First-principles data

DFT-PBEsol run on TaCrAlC (space group P3̄m1, trigonal) finished: DOS within ~0.2 eV of EF = 0.479 states/eV per atom